crystal & symmetry & functional & remark & result \\
\hline
GaCuNiLa & R3m & PBEsol & - & ρ$_{0λ}$ averaged over transport directions 12.45 10⁻¹⁶ Ω m²; ρλ perpendicular to the c-axis 9.973 10⁻¹⁶ Ω m²; ρ$_{0λ}$ along c 24.69 10⁻¹⁶ Ω m²; Poisson's ratio (Voigt–Reuss–Hill average) 0.329; polycrystalline longitudinal elastic wave velocity v$_{l}$ 4.221 km/s; polycrystalline transverse sound velocity 2.131 km/s \\
NiAu2Zn & P4/mmm & PBEsol & - & ρ$_{0λ}$ averaged over transport directions 17.43 10⁻¹⁶ Ω m²; ρλ perpendicular to the c-axis 14.41 10⁻¹⁶ Ω m²; ρ$_{0λ}$ along c 30.06 10⁻¹⁶ Ω m²; Poisson's ratio (Voigt–Reuss–Hill average) 0.361; polycrystalline longitudinal elastic wave velocity v$_{l}$ 4.027 km/s; polycrystalline transverse sound velocity 1.877 km/s \\
AlGaMg & I4mm & PBEsol & - & ρ$_{0λ}$ averaged over transport directions 6.949 10⁻¹⁶ Ω m²; ρλ perpendicular to the c-axis 6.357 10⁻¹⁶ Ω m²; ρ$_{0λ}$ along c 8.543 10⁻¹⁶ Ω m²; Poisson's ratio (Voigt–Reuss–Hill average) 0.380; polycrystalline longitudinal elastic wave velocity v$_{l}$ 4.538 km/s; polycrystalline transverse sound velocity 1.995 km/s \\
SnTi & P6/mmm & r2SCAN & - & ρ$_{0λ}$ averaged over transport directions 21.63 10⁻¹⁶ Ω m²; ρλ perpendicular to the c-axis 19.43 10⁻¹⁶ Ω m²; ρ$_{0λ}$ along c 27.94 10⁻¹⁶ Ω m² \\
PtNb & P4/nmm & PBEsol & - & ρ$_{0λ}$ averaged over transport directions 9.062 10⁻¹⁶ Ω m²; ρλ perpendicular to the c-axis 7.824 10⁻¹⁶ Ω m²; ρ$_{0λ}$ along c 13.26 10⁻¹⁶ Ω m²; Poisson's ratio (Voigt–Reuss–Hill average) 0.370; polycrystalline longitudinal elastic wave velocity v$_{l}$ 4.690 km/s; polycrystalline transverse sound velocity 2.133 km/s \\
AgCu$_{3}$ & P$\bar{6}$m2 & PBEsol & - & ρ$_{0λ}$ averaged over transport directions 7.238 10⁻¹⁶ Ω m²; ρλ perpendicular to the c-axis 6.965 10⁻¹⁶ Ω m²; ρ$_{0λ}$ along c 7.855 10⁻¹⁶ Ω m²; Poisson's ratio (Voigt–Reuss–Hill average) 0.356; polycrystalline longitudinal elastic wave velocity v$_{l}$ 4.689 km/s; polycrystalline transverse sound velocity 2.215 km/s \\
PdZrGe & P$\bar{6}$m2 & PBEsol & - & ρ$_{0λ}$ averaged over transport directions 15.80 10⁻¹⁶ Ω m²; ρλ perpendicular to the c-axis 26.95 10⁻¹⁶ Ω m²; ρ$_{0λ}$ along c 8.645 10⁻¹⁶ Ω m²; Poisson's ratio (Voigt–Reuss–Hill average) 0.304; polycrystalline longitudinal elastic wave velocity v$_{l}$ 5.345 km/s; polycrystalline transverse sound velocity 2.837 km/s \\
AgRu$_{2}$Ta & I$\bar{4}$m2 & PBEsol & - & ρ$_{0λ}$ averaged over transport directions 9.683 10⁻¹⁶ Ω m²; ρλ perpendicular to the c-axis 8.628 10⁻¹⁶ Ω m²; ρ$_{0λ}$ along c 12.82 10⁻¹⁶ Ω m²; Poisson's ratio (Voigt–Reuss–Hill average) 0.328 \\
PdRh$_{2}$Zr & P4/mmm & PBEsol & - & ρ$_{0λ}$ averaged over transport directions 7.989 10⁻¹⁶ Ω m²; ρλ perpendicular to the c-axis 7.692 10⁻¹⁶ Ω m²; ρ$_{0λ}$ along c 8.657 10⁻¹⁶ Ω m²; Poisson's ratio (Voigt–Reuss–Hill average) 0.286; polycrystalline longitudinal elastic wave velocity v$_{l}$ 5.795 km/s; polycrystalline transverse sound velocity 3.173 km/s \\
MoNbZr & P3m1 & PBEsol & - & ρ$_{0λ}$ averaged over transport directions 6.545 10⁻¹⁶ Ω m²; ρλ perpendicular to the c-axis 6.797 10⁻¹⁶ Ω m²; ρ$_{0λ}$ along c 6.093 10⁻¹⁶ Ω m²; Poisson's ratio (Voigt–Reuss–Hill average) 0.406; polycrystalline longitudinal elastic wave velocity v$_{l}$ 4.880 km/s; polycrystalline transverse sound velocity 1.944 km/s \\
MgY2Sc & P4/mmm & PBEsol & doubtful: it relaxed to a cell whose proportions differ from the given one's by over 8% & ρ$_{0λ}$ averaged over transport directions 15.17 10⁻¹⁶ Ω m²; ρλ perpendicular to the c-axis 14.68 10⁻¹⁶ Ω m²; ρ$_{0λ}$ along c 16.25 10⁻¹⁶ Ω m²; Poisson's ratio (Voigt–Reuss–Hill average) 0.316; polycrystalline longitudinal elastic wave velocity v$_{l}$ 4.238 km/s; polycrystalline transverse sound velocity 2.199 km/s \\
Ni$_{2}$CaSi & R$\bar{3}$m & PBEsol & - & ρ$_{0λ}$ averaged over transport directions 9.398 10⁻¹⁶ Ω m²; ρλ perpendicular to the c-axis 6.711 10⁻¹⁶ Ω m²; ρ$_{0λ}$ along c 47.19 10⁻¹⁶ Ω m²; Poisson's ratio (Voigt–Reuss–Hill average) 0.300; polycrystalline longitudinal elastic wave velocity v$_{l}$ 5.557 km/s; polycrystalline transverse sound velocity 2.972 km/s \\